Computed values

With HSE06 hybrid DFT, we obtain for neutral aluminum on the gallium site (Al_Ga) (site 4 of 4) in Al₃Ga₄InN₈ [Cm, No. 8] (32-site supercell) a mean outward displacement of first-shell atoms from the defect site of -0.046 angstrom and a largest atomic shift in the host crystal of 0.051 angstrom.
Calculations on a neutral strontium vacancy (V_Sr) in BiAuSr₂ [P4/mmm, No. 123] (32-site supercell) with r2SCAN meta-GGA yield a mean outward displacement of first-shell atoms from the defect site of 0.178 angstrom and a largest atomic shift in the host crystal of 0.477 angstrom.
Calculations on neutral bromine on the sodium site (Br_Na) (site 2 of 2) in YNa₂CsBr₆ [R3, No. 146] (30-site supercell) with HSE06 hybrid DFT yield a mean outward displacement of first-shell atoms from the defect site of 0.095 angstrom and a largest atomic shift in the host crystal of 1.068 angstrom.
Calculations on a neutral tungsten vacancy (V_W) (site 2 of 3) in W₃TaS₂Se₆ [Pmm2, No. 25] (24-site supercell) with r²SCAN+rVV10 yield a mean outward displacement of first-shell atoms from the defect site of 0.074 angstrom and a largest atomic shift in the host crystal of 0.111 angstrom.